Simulation summary

Compound & Space group & System & Functional & Remark & Result \\
\hline
Sn$_{2}$ZrS$_{2}$Se$_{4}$ & C2/m, monoclinic & at 0.5 GPa & rVV10 & without LO-TO splitting & highest zone-center phonon frequency 282 cm-1 \\
MgCsRbBr$_{4}$ & I4mm, tetragonal & - & PET-OMat-S (machine-learned potential) & - & bulk modulus 14 GPa \\
Hg2PdCu3 & P-3m1 & - & HSE06 & - & density of states within about 0.2 eV of the Fermi level 0.245 states/eV per atom \\
LaYMn2Co2P4 & C222 & - & PBEsol & - & lattice constant a 5.391 Å; lattice constant b 9.908 Å; lattice constant c 5.397 Å; density 6.676 g/cm³; mean distance to the nearest neighbour 2.365 Å \\
Al$_{3}$NiPt$_{2}$ & R3m, rhombohedral & - & BLYP & doubtful: it includes the strain energy of another functional's geometry & formation energy -0.84 eV/atom \\
ordered Pt$_{3}$Si$_{0.5}$Ge$_{1.5}$ & C2/m, monoclinic & under uniaxial strain of +1.6% in the [100] direction & r²SCAN+SOC & - & density of states within about 0.2 eV of the Fermi level 0.368 states/eV per atom; energy relative to the unstrained cell 1.745 meV/atom; uniaxial stress, positive in tension 2.159 GPa \\
IrRh & P$\bar{3}$m1, trigonal & - & r²SCAN & - & phonon-limited resistivity at 300 K 10.2 μΩ cm \\
PbCd3Se3Te & Pmm2 & +3% biaxial strain in the (010) plane & MACE-MPA-0+D3(BJ) (machine-learned potential) & - & energy relative to the unstrained cell 7.307 meV/atom; mean in-plane stress, positive in tension 1.247 GPa \\
Ba4Hg2BiAsSb2 & Pm & - & HSE06 & - & volume 36.8 Å³/atom \\
Al$_{2}$In$_{2}$N$_{3}$As & P$\bar{4}$m2, tetragonal & - & HSE06 & - & computed band gap 0.00 eV \\
Sr$_{4}$As & Pm$\bar{3}$m, cubic & - & WC & - & formation energy -0.47 eV/atom \\
ZrPdF$_{6}$ & R$\bar{3}$, rhombohedral & - & PBEsol & - & density of states within about 0.2 eV of the Fermi level 0.876 states/eV per atom \\
ordered Sc$_{0.25}$In$_{0.25}$Ga$_{0.5}$N & P3m1, trigonal & at 4.5 GPa & HSE06 & - & computed band gap 2.32 eV \\
SrLaAu2Sb2 & P-3m1 & - & OFR2 & - & density of states within about 0.2 eV of the Fermi level 0.372 states/eV per atom \\
Si$_{2}$CSn & Fmm2, orthorhombic & biaxial ε$_{∥}$ = -3%, (010) plane & PBEsol & - & computed band gap 0.00 eV \\
Ag$_{2}$BaSiTe$_{3}$Se & Cm, monoclinic & - & r²SCAN & doubtful & mean electron effective mass 0.43 m_e \\